Calculated properties

a-InGaZnO₄ (6.9 OH/nm²), In atom (in ClHInO; bonded to O and Cl, and to 3 O of the surface) of the adsorbed product of the step O-InCl2* + H2O → O-InCl(OH)* + HCl (earlier: InCl3 monomer binds at O-H and loses Cl as HCl), coverage 0.86 per nm²; r²SCAN+rVV10 (remark: one small patch, and a learned potential made the glass; the surface is metastable, as it has a lower form; the product may have lower forms); r(In-O): 2.11 angstrom; r(In-Cl): 2.37 angstrom; shortest In–O bond length to the surface: 2.14 angstrom; maximum In–O bond distance to the substrate: 2.28 angstrom; z − z(top heavy atom of the adsorbate-free surface): -0.7 angstrom
MgO, point defect Ni_Mg, charge 0, spin 1, about Oh symmetry, nucleus: Ni with 6 O at 2.11 Å, part of the defect and with the most spin; HSE06 (remark: transition-metal guests' couplings missed their lab check; much of the isotropic part may be the PAW potential's error; the orbital term is left out, and may be large); ⁶¹Ni isotropic hyperfine coupling constant a_iso: 74.5 MHz
clean Ni(111) surface, surface Ni atom (bonded to 9 Ni, and to N of the adsorbate; 0.1 Å above the adsorbate-free surface's top heavy atom) beside the adsorbed product of the step NH3 → NH2* + H* (NH3 dissociates at a bond to H), coverage 1.20 per nm²; r²SCAN on r²SCAN+rVV10 geometries (remark: the product may have lower forms); net Bader charge of the nickel atom in the ground state: 0.17 e; atoms-in-molecules (AIM) charge on Ni with the core vacancy present and its charge counted: 0.28 e; ground-state spin moment localized on Ni: 0.66 μB; local spin moment of Ni in the presence of the core hole: -0.01 μB
hydroxylated monoclinic HfO₂ (1̄11) with terminal OH, bridging OH and H₂O densities of 2.3, 2.3 and 2.3 nm⁻² respectively, reaction O-H* + BCl3 → O-BCl2* + HCl (first ligand exchange), 1.31 nm² cell; r²SCAN+rVV10 (remark: not checked against measurements; includes a rearrangement of the surface; other bonds change too); adsorption energy E_ads of the reactant (negative = exothermic): -2.21 eV
amorphous In-Ga-Zn oxide (In:Ga:Zn = 2:1:3), Ga atom (bonded to 4 O at 1.81 to 1.88 Å), defect-free, quenched sample 5; HSE06 on r²SCAN geometries (remark: such values missed their lab check; a learned potential made the glass); ⁷¹Ga quadrupolar coupling constant C_Q: -19.2 MHz
gaseous Te(NH2)(NHtBu), name: amido(tert-butylamido)tellurium; ωB97X-D3(BJ); shortest center-to-ligand Te-N distance: 1.990 angstrom; maximum Te–N distance (central atom to ligand): 2.005 angstrom; angle N-Te-N: 106 deg
gas-phase dissociative ionization e⁻ + Sb(NHMe)3 → Sb(NHMe)2 + NHMe⁺ (rearranged) + 2 e⁻; CCSD(T)//ωB97X-D3(BJ) (remark: not checked against measurements); minimum energy thermochemically required for the reaction at 0 K: 8.63 eV
Mo (Im3̄m), interstitial O paired with Ni substituting for Mo, 108-site supercell, 2.76 Å apart, sharing no host neighbours, O beside 5 Mo; RPBE on rescaled r²SCAN geometries (remark: not checked against measurements; the interaction reaches far, so further shells and periodic images may matter); binding energy (positive for attraction): 0.504 eV
adsorbed SiH₃Cl → adsorbed SiH₃ + adsorbed Cl on Co/Si-terminated CoSi(100) bearing 2.6 acac ligands per nm², 1.56 nm² cell, acac: acetylacetonate; harmonic transition-state theory on RPBE//rev-vdW-DF2 (remark: the barrier may be too high, as the path starts above the reactants' lowest state); log10(k_rev/s⁻¹) at 300 °C, per site at unit coverages: 5.5; base-10 logarithm of the reaction probability per incident gas molecule at 300 °C, if not blocked by the layer: -15.9
amorphous In-Ga-Zn oxide (In:Ga:Zn = 3:1:2), O atom (bonded to 2 In, 1 Ga and 1 Zn; 2.82 Å from the defect) at interstitial H (charge -1; as a hydroxyl; nearest metals Ga at 2.3 Å, Zn at 2.5 Å, In at 2.6 Å, In at 2.8 Å and Zn at 2.8 Å); r2SCAN (remark: such values missed their lab check; a learned potential made the glass; it may ionize in a larger cell; metals trap two of the electrons, and in HSE06 such forms are almost never as stable as charge +1); ¹⁷O C_Q: -1.16 MHz; quadrupole asymmetry parameter η: 0.40
nitrogen substituting for oxygen in amorphous gallium zinc oxide with Ga:Zn = 5:1, at an O site originally bonded to Ga at 1.84 Å, Ga at 1.86 Å, Ga at 2.01 Å; DD-PBE0 (remark: a learned potential made the glass; not checked against measurements, and a related check on crystals missed; a single hole may be bound too weakly; one site in one model; may include the glass's own relaxation); (0/-) CTL below the CBM: 1.70 eV; acceptor ionization energy (0/-): 3.18 eV
Ni(tmeda)Cl₂ + O → Ni(CH₃N(CH₃)CH₂CHN(CH₃)CH₃)Cl₂ + OH in the gas phase, tmeda: tetramethylethylenediamine; ωB97X-D3(BJ); new O–H bond length in the second product: 0.98 angstrom; Mayer bond order between the newly bonded O and H atoms in the second product: 0.99; Hirshfeld (stockholder) charge on the second product's O atom: -0.17 e
H₂O on Ru(0001) with 1.9 preadsorbed MeCp ligands per nm², 1.59 nm² cell; r²SCAN+rVV10//rev-vdW-DF2 (remark: the same calculation in rev-vdW-DF2 missed its lab check on clean surfaces; the clean surface's cell may differ in width); adsorption energy difference from the bare surface (positive if weaker): 0.09 eV
H-passivated Si(110) (one H per top Si atom) in which 4.8 H/nm² have been swapped for I, 1.25 nm² cell; r²SCAN+rVV10; N_broken (back bonds, per cell): 0
reaction Al(Me-amd)I2* → AlI2* + Me-amd* on Al/Cu-terminated η2-CuAl(001) (axes b < c < a), Me-amd: N,N'-dimethylacetamidinate; rev-vdW-DF2 (remark: this method missed its lab check); activation barrier relative to the adsorbed reactant: 0.60 eV; ETS relative to the gas-phase reactant: -2.14 eV
reaction AlH3(N(CH3)3)* → AlH3* + N(CH3)3* on Al-terminated Al3Ti(110) precovered with 10.0 Cl per nm², 1.4 nm² cell; harmonic transition-state theory on r²SCAN+rVV10//rev-vdW-DF2 (remark: the same calculation in rev-vdW-DF2 missed its lab check on clean surfaces' barriers; the layer has a lower arrangement that the search missed; the barrier may be too high, as the path starts above the reactants' lowest state; the saddle has no imaginary mode on a rigid slab; the surface itself rearranges; the layer rearranges into a higher form than its reference, and a lower one may exist; may include a further rebuilding of the surface; may be too fast, as any rise to the separated fragments isn't counted); base-10 logarithm of the reaction probability per incident gas molecule at 300 °C, if not blocked by the layer: -10.6
rutile GeO₂, migration of the Ar interstitial, path: the lowest for long-range travel along one line, charge 0; r2SCAN (remark: not checked against measurements); lowest eigenvalue of the saddle-point elastic dipole tensor relative to the orientation-averaged ground state (positive for lattice expansion): -5.7 eV; ΔP2 (ΔP1 ≤ ΔP2 ≤ ΔP3), principal values of the saddle-point elastic dipole minus the orientation-averaged ground-state dipole, positive = expansive: 2.0 eV; largest principal value of the saddle-point elastic dipole tensor relative to the orientationally averaged ground-state dipole tensor (positive for lattice expansion): 11.4 eV
antipolar orthorhombic (Pbca) Hf0.5Zr0.5O2 with Ba on 3.12% of the cation sites and compensating vacancies on 1.56% of the O sites, clamped to the polar phase's (111) plane at +3% biaxial strain, in its own lowest orientation, one quasi-random Zr16Hf15BaO63 cell; LDA (remark: not checked against measurements); ΔE vs. polar Pca21 film: 1.4 meV per formula unit
m-ZrO₂ (001) slab in vacuum (P21/c, 6 cation layers), 2×1 cell, bare, doped with 1 Ge for Zr per 54 Å² cell, dopants in the second cation layer; PBEsol on r²SCAN+rVV10 geometries (remark: not checked against measurements); E_sol (from rutile GeO₂, releasing m-ZrO₂): 0.313 eV per Ge; change in the vacuum level difference across the slab relative to the undoped slab (surface closer to the dopants minus surface farther away): 0.12 eV
t-phase Hf₀.₅Zr₀.₅O₂ (P42/nmc) doped with 3.12% Ga (cation-site basis) and 1.56% F (anion-site basis), stress-free, one quasi-random Zr16Hf15GaO63F cell; LDA (remark: the same calculation in r2SCAN+rVV10 missed its lab check; functionals disagree widely); average clamped static dielectric constant: 45.6; ε_min^S (static, smallest principal value): 19.5; intermediate principal value of the clamped static dielectric tensor: 57.0; largest principal static relative permittivity ε^S: 60.4
nitrogen vacancy near the Si₃N₄/GaN(11̄00) interface, 6.3 Å into the GaN from interface 2, at a site bonded to 4 Ga, Fermi level at the VBM of GaN, against N2 molecules; r2SCAN (remark: one site in one model; not checked against measurements); defect formation energy in charge state +1: 1.85 eV; defect formation energy in charge state 0: 4.20 eV; defect formation energy in charge state -1: 6.73 eV
H at an interstitial site in amorphous In-Ga-Mg oxide (In:Ga:Mg = 1:1:1 at. ratio), mean over O sites bonded to 3 In + 1 Ga; r2SCAN (remark: a learned potential made the glass; not checked against measurements); energy offset from the mean O site, q = +1: 0.22 eV
N in place of O at the 180° domain wall on (010) in polar orthorhombic (Pca21) HfO2, with the tetragonal pattern kept and the polar layers in register, at -2% biaxial strain across the polar axis, charge -1, defect at (0.25, 0.75, 0.25) of the non-polar parent's cell, 3-fold O site, one defect per 52 Å² of wall; r²SCAN+rVV10 (remark: not checked against measurements; the wall slides freely from some places; the wall is held partway through a step, so it depends on the defects' spacing; uncorrected for its images' field, which can attract the wall); E_bind (defect–wall, positive when attractive): 0.355 eV
the reaction IrF6* → IrF5* + F* on Al/Ir-terminated IrAl(110) precovered with 3.9 Al per nm², 1.02 nm² cell; harmonic transition-state theory on RPBE//rev-vdW-DF2 (remark: only an estimate, as no saddle converged; may be too fast, as any rise to the separated fragments isn't counted); log10 γ at 300 °C, γ = reaction probability per gas-surface collision: 0.0
aqueous cleavage of the Si-O bond of Si(OH)3-OB(OH)3⁻ (a cluster model of borosilicate glass) by HF2⁻ with NH4⁺, 3 further explicit waters, etchant at 1 mol/L, its parts already together, associative path; B3LYP-D4/C-PCM (remark: this method missed its lab check); ΔG(lower → upper point) at T = 25 °C using the barrier-determining pair from ωB97M-V: 43.4 kJ mol⁻¹
NbSi2 (P6222), Ta migration by the vacancy mechanism, on Nb's site, paired with a vacancy of Nb; r2SCAN (remark: this method missed its lab check; an upper bound); activation energy of diffusion at a fixed vacancy concentration: 5.04 eV
WSSe (S-W-Se upward) sliding atop WSSe (Se-W-S upward) from AbA BcB to AbA CaC stacking, at -4% biaxial strain, sites lettered from the bottom, anions in capitals; rev-vdW-DF2 (remark: not checked against measurements); a (fixed at the monolayer value for the given strain): 3.104 angstrom; change in the potential step ΔV = V(vacuum above) − V(vacuum below): 118.9 mV; out-of-plane 2D switchable polarisation (magnitude of ΔPz/2): 0.526 pC/m; 2D elastic stiffness c11 (single layer): 187.7 N/m; 2D elastic stiffness c12 (single layer): 34.6 N/m
C (Fd-3m), Au on C's site, net spin 2 μB at charge +1 and 3 μB at charge 0; HISS (remark: the spin is unsure; this method missed its lab check); (+/0) CTL above the VBM: 1.92 eV; donor ionization energy (+/0): 4.10 eV
polar Pca2_1 HfO₂(001) slab between the (110) faces of two tungsten electrodes shorted together, 8 cation planes thick, bcc W strained to fit the film, abrupt single-domain model, polarization counted from cubic fluorite, with 1/2 N added for each outermost cation at its top interface, polarized toward the top interface; TASK on r²SCAN+rVV10 geometries (remark: not checked against measurements); Φn(top interface) − Φn(stoichiometric top interface): -0.41 eV
near-interfacial O_i defect in the Al₂O₃-on-4H-SiC(0001) structure, 0.4 Å into the amorphous Al2O3 from interface 2, the C face, (000-1), of 4H-SiC against Al2O3, bonded to 1 Al + 1 C at charge +1, bonded to 1 Al + 1 C at charge 0; HSE06 (remark: one site in one model; this method missed its lab check); isotropic C1̄3 hyperfine coupling of the atom with the largest spin density, charge state +1: 10.9 MHz
Ru_3 cluster on TiN(111) with NH at 100% of the next-layer N sites, lowest form found, unreacted with the surface; r²SCAN+rVV10 (remark: this method missed its lab check; a much lower form counts as reacted only by a slightly stretched bond; the intact adatom is only metastable; rests on an intact structure that is metastable against reacting with the surface; an idealized termination); per-atom dissociation energy of the supported cluster into isolated adatoms: 0.25 eV; ΔE for detaching one adatom to infinite separation on the surface: 1.00 eV
the gas-phase ligand exchange Sn(CH3)4 + Si(CH3)3(N(CH3)2) → Sn(N(CH3)2)(CH3)3 + Si(CH3)4; ωB97M-V//ωB97X-D3(BJ) (remark: not checked against measurements); enthalpy change of the reaction at 298 K: 38.0 kJ mol⁻¹; ΔGr at 1 bar and 100 °C: 40.1 kJ mol⁻¹; ΔGr at 1 bar and 200 °C: 40.6 kJ mol⁻¹; ΔGr at 1 bar and 300 °C: 41.0 kJ mol⁻¹; ΔGr at 1 bar and 400 °C: 41.4 kJ mol⁻¹